- ordered Sr2SnTe0.5Se2.5 (space group No. 12): MACE-MPA-0 (machine-learned potential) volume 31.6 Å³/atom
- TiHfSi (space group No. 139): DFT-PBEsol volume 16.7 Å³/atom
- Zn2Sr3O5 (space group No. 71): MACE-MPA-0 (machine-learned potential) volume 14.8 Å³/atom
- La2PBr2 (space group No. 12): HSE06+D3(BJ) volume 29.9 Å³/atom